Simulation summary

r2SCAN+rVV10 predicts that Zn-Ga-In-O glass (cation ratio Zn:Ga:In = 68:20:12) (remark: a learned potential made the glass) has a volumetric mass density of 5.615 g/cm3, a modulus of elasticity in tension of 92.3 GPa, an average coordination number of the cations of 4.39, a mean bond distance of 1.989 Å and an E<sub>form</sub> of -1.67 eV atom⁻¹.
r2SCAN+rVV10 predicts that amorphous Ta31Ti31Bi17Te21 oxide (remark: a learned potential made the glass) has a volumetric mass density of 6.426 g/cm3, a modulus of elasticity in tension of 77.1 GPa, an average coordination number of the cations of 5.30, a mean bond distance of 2.030 Å and an E<sub>form</sub> of -2.48 eV atom⁻¹.
r2SCAN predicts that glassy Fe–Co–B (45 at.% Fe, 35 at.% Co and 20 at.% B) (remark: a learned potential made the glass) has a volumetric mass density of 7.757 g/cm3, an average CN of 12.2, a mean bond distance of 2.445 Å and an E<sub>form</sub> of 0.00969 eV atom⁻¹.
r2SCAN with HSE06's shift predicts that amorphous Ta58Bi42 oxide (remark: a learned potential made the glass) has a computed Tauc gap energy E<sub>T</sub> of 4.07 eV and a refractive index n at λ = 633 nm of 2.254.
r2SCAN predicts that amorphous Si65Al18Na17 oxide (remark: a learned potential made the glass) has a static relative permittivity of 4.94.
r2SCAN with HSE06's shift predicts that B–C–N glass (5 at.% B, 90 at.% C and 5 at.% N, density 3.338 g/cm³) (remark: a learned potential made the glass; this method failed a lab check: refractive index) has a refractive index n at λ = 633 nm of 2.616.
r2SCAN gives lanthanum scandium oxide glass (La<sub>0.74</sub>Sc<sub>0.26</sub>O<sub>1.5</sub>) (remark: a learned potential made the glass) a static relative permittivity of 25.4.
r2SCAN with HSE06's shift predicts that ZrPbTiO<sub>x</sub> glass (Zr:Pb:Ti = 53:24:23) (remark: a learned potential made the glass) has a computed Tauc gap energy E<sub>T</sub> of 3.92 eV and a refractive index n at λ = 633 nm of 2.252.
r2SCAN+rVV10 predicts that Si-B-O-N glass (cation ratio Si:B = 83:17, N/(N+O) = 0.81) (remark: a learned potential made the glass) has a volumetric mass density of 2.905 g/cm3, a modulus of elasticity in tension of 223 GPa, an average coordination number of the cations of 3.87, a mean bond distance of 1.689 Å and an E<sub>form</sub> of -1.34 eV atom⁻¹.
r2SCAN predicts that glassy W–Mo–Ti–Zr (61 at.% W, 24 at.% Mo, 10 at.% Ti and 5 at.% Zr) (remark: a learned potential made the glass) has a volumetric mass density of 14.37 g/cm3, an average CN of 12.8, a mean bond distance of 2.908 Å and an E<sub>form</sub> of 0.316 eV atom⁻¹.
r2SCAN gives hafnium silicon aluminum oxide glass (Si/(Hf+Si+Al) = 0.17, Al/(Hf+Si+Al) = 0.05) (remark: a learned potential made the glass) a static relative permittivity of 14.8.
r2SCAN+rVV10 predicts that SiLaZrO<sub>x</sub> glass (Si:La:Zr = 50:35:15) (remark: a learned potential made the glass) has a volumetric mass density of 4.508 g/cm3, a modulus of elasticity in tension of 86.7 GPa, an average coordination number of the cations of 5.63, a mean bond distance of 2.150 Å and an E<sub>form</sub> of -3.39 eV atom⁻¹.
r2SCAN predicts that amorphous Fe62P17Co14Ni7 (remark: a learned potential made the glass) has a volumetric mass density of 7.433 g/cm3, an average CN of 12.4, a mean bond distance of 2.548 Å and an E<sub>form</sub> of -0.0959 eV atom⁻¹.
r2SCAN predicts that amorphous As9Ge6Se72S13 (remark: a learned potential made the glass) has a static relative permittivity of 8.14.
r2SCAN+rVV10 predicts that Sb–Te–Se–S glass (40 at.% Sb, 10 at.% Te, 45 at.% Se and 5 at.% S) (remark: a learned potential made the glass) has a volumetric mass density of 5.227 g/cm3, a modulus of elasticity in tension of 19.8 GPa, an average CN of 2.61, a mean bond distance of 2.677 Å and an E<sub>form</sub> of -0.166 eV atom⁻¹.
r2SCAN with HSE06's shift predicts that titanium niobium oxide glass (Nb/(Ti+Nb) = 0.15) (remark: a learned potential made the glass) has a computed Tauc gap energy E<sub>T</sub> of 3.98 eV and a refractive index n at λ = 633 nm of 2.413.